Compound & Space group & Case & Method & Remark & Result \\
\hline
sapphire (Al$_2$O$_3$) & - & substitutional magnesium impurity at the aluminum site neighboring a substitutional hafnium impurity at the aluminum site, charge -1, spin 1/2, about C3 symmetry, nucleus: Al with 6 O at 1.86 to 1.99 Å, 3.73 Å from the atom with the most spin & HSE06 & the isotropic part lacks core polarization & principal ²⁷Al hyperfine value (smallest in size) 0.16 MHz; principal ²⁷Al hyperfine value (middle in size) 0.16 MHz; principal ²⁷Al hyperfine value (largest in size) 3.64 MHz \\
step SiH$_2$I$_2$* → SiHI$_2$* + H* on I-precovered CsCl-type RuSi(110) (Ru/Si termination, 5.1 I nm⁻²) & - & 0.97 nm² surface supercell & rev-vdW-DF2 & this method missed its lab check on clean surfaces' barriers; it binds differently on the clean surface; the clean surface's value is doubtful & energy of the transition state less that on the clean surface, both relative to the gas 1.66 eV \\
H$_3$PO$_4$ cleavage of the Si-O bond of Si(CH$_2$CH$_2$CF$_3$)(CH$_3$)$_2$-OSiH$_3$, a cluster model of a silylated oxide or low-k film, in water & - & reactants plus 3 explicit H2O, etchant conc. 1 M, direct non-adduct route & r2SCAN-D4/SMD//B3LYP-D4 & this method missed its lab check & Gibbs energy barrier at 25 °C (largest rise from the reactants or any minimum reached first) 103.6 kJ/mol; log10 of the Eyring rate per bond in s⁻¹ (25 °C, 1 mol/L of etchant) -5.4 \\
amorphous phase of In-Ga-Zn-O with 1:1:4 cation stoichiometry & - & Ga atom (bonded to 4 O; 2.83 Å from the defect) at interstitial H (charge +1; as a hydroxyl; nearest metals Zn at 2.4 Å, Ga at 2.4 Å, Zn at 2.6 Å, In at 2.7 Å and Ga at 2.8 Å) & HSE06 on r2SCAN geometries & such values missed their lab check; a learned potential made the glass; includes a lasting rearrangement of the glass & quadrupole coupling C_Q of ⁷¹Ga 17.5 MHz \\
WCl* dissociation into W* and Cl* on I-precovered, Si-terminated tetragonal WSi$_2$(112) (4.8 I/nm²) & - & 1.24 nm² surface supercell & rev-vdW-DF2 & this method missed its lab check on clean surfaces' barriers; the surface itself rearranges; the layer rearranges into a higher form than its reference, and a lower one may exist; the saddle has no imaginary mode on a rigid slab & reverse activation barrier from the separately adsorbed products 0.30 eV \\
amorphous InGaO_x (In/Ga = 3/1) & - & In atom (bonded to 5 O; to 6 O without the defect; 3.23 Å from the defect) at interstitial H (charge +1; as a hydroxyl; nearest metals In at 2.6 Å, In at 2.6 Å, In at 2.6 Å, In at 2.8 Å and In at 3.2 Å) & r2SCAN & not checked against measurements; a learned potential made the glass; includes a lasting rearrangement of the glass; without the cell's charged background, about 0.2 eV higher per unit of positive charge; with the core hole its sign may differ & initial-state In 1s binding-energy shift (relative to its element's mean in the defect-free film) 0.42 eV; initial-state In 1s binding-energy shift (relative to the same atom without the defect) 0.01 eV \\
ZnO (P63mc) with Ti on 1.39% of the Zn sites (5.9×10²⁰ cm⁻³) & - & periodic array of neutral dopants, at the undoped r2SCAN lattice, no spin-orbit coupling & TASK on r2SCAN geometries & not checked against measurements & mean energy of the lowest Ti d level in the conduction band (above the valence band edge) 3.29 eV; bottom of the lowest Ti d level in the conduction band (above the valence band edge) 3.24 eV; top of the lowest Ti d level in the conduction band (above the valence band edge) 3.32 eV; filling of the lowest Ti d level in the conduction band 7 %; share on Ti of the lowest Ti d level in the conduction band 71 % \\
Si$_2$N$_2$O & Cmc2$_1$, orthorhombic & oxygen on the nitrogen site neighboring nitrogen on the oxygen site, charge -1, spin 1/2, about C1 symmetry, nucleus: O with 2 Si at 1.62 Å, 3.5 Å from the atom with the most spin & DD-PBE0 on HSE06 geometries & this charge is never the stable one & isotropic ¹⁷O hyperfine coupling a -7.38 MHz; axial ¹⁷O hyperfine coupling b (A∥ = a + 2b) -1.44 MHz; quadrupole coupling eQVzz/h of ¹⁷O -5.50 MHz; net spin on the atom (in its Voronoi cell) 0.037 electrons \\